compound	space group	system	functional	remark	specific surface energy [J m⁻²]
TiV₄₇Ga₁₅BC₁₆(0 0 1) surface	Pm	-	r2SCAN	-	2.54
Ta₂₄Os₅Ir₃(3 2 1) surface	Im3̄	-	PBEsol	-	3.26
titanium trialuminide (TiAl₃)	I4/mmm	(0 0 1) slab	r2SCAN	-	1.76
Ag₅Ga₆O₁₂(101̄2) surface	P3̄m1	-	r2SCAN	-	0.98
La2O3	P63mc	(0001) surface	r2SCAN	-	0.45
Pb₅Ir₃O₁₄(101̄4) surface	R3̄m	-	r2SCAN	-	0.97
La3Ni4O12	R-3c	(10-11) surface	r2SCAN	-	0.99
ZrCu₂Zn(3 1 1) surface	Fm3̄m	-	r2SCAN	-	1.89
Zn₂₆SnTe₂₇(213̄0) surface	P3m1	-	r2SCAN+rVV10	perhaps lowered by a distortion	0.49
LuAgS₂(011̄5) surface	R3̄m	-	r2SCAN	-	0.53
NaCu2SbS4	I-4	(121) surface	r2SCAN+rVV10	may be polar	0.45
Mn₃O(SeO₃)₃(1 0 0) surface	C2/m	-	r2SCAN	-	0.15
La₅Sn₃Se(101̄2) surface	P6₃/mcm	-	r2SCAN+rVV10	-	1.05
Li4MoO5	P-1	(11-1) surface	r2SCAN+U	-	0.65
Ba2BiGaO6	Fm-3m	(311) surface	r2SCAN+rVV10	-	1.15
In₈Ga₃AlAs₁₂(1 0 0) surface	I4̄	-	r2SCAN	-	0.86
YZr2N3	I4/mmm	(110) surface	r2SCAN	-	1.34
AgBiS2	R-3m	(01-12) surface	r2SCAN+rVV10	-	0.56
In₅Bi₃O(1 1 0) surface	I4/mcm	-	r2SCAN+rVV10	-	0.48
SrZn₁₁(0 0 1) surface	I4₁/amd	-	r2SCAN	-	1.10
LiTaIr₂(3 3 1) surface	Fm3̄m	-	r2SCAN	-	2.79
CuCo₅Se₈(1 0 0) surface	F4̄3m	-	r2SCAN	-	0.69
TaNb	P42/mmc	(210) surface	r2SCAN	-	2.42
LiCrF₆(0 1 0) surface	R3̄	-	r2SCAN+U+rVV10	-	0.24